Calculated properties

Task: estimate the PBEsol on HSE06 geometries result for a complex of a Cl-for-O substitution and a Mg-for-Al substitution in sapphire (aluminum oxide) (charge +1, spin 1/2, about C1 symmetry) (remark: this charge is never the stable one).
Answer: net spin on all the Al atoms -0.01 electrons, net spin on all the Cl atoms 0.01 electrons, net spin on all the Mg atoms 0.00 electrons and net spin on all the O atoms 1.00 electrons

Q: What does PBEsol on HSE06 geometries give for a Pt-for-Al substitution in aluminum nitride (charge -2, spin 1/2, about C1 symmetry)?
A: The net spin on all the Al atoms is 0.08 electrons, the net spin on all the N atoms is 0.39 electrons and the net spin on all the Pt atoms is 0.53 electrons.